First-principles data

Compound & Symmetry & Case & Method & ΔE$_{sub}$ [eV] \\
\hline
MgO & Fm-3m & Ni substituting for Mg, 1 in 27 & r²SCAN & 3.6 \\
hexagonal Y$_5$Si$_3$ & P6$_3$/mcm & lanthanum on the yttrium site (La$_\text{Y}$) (8-fold site), site fraction 1/20 & PET-OMAD-S (machine-learned potential) & 0.7 \\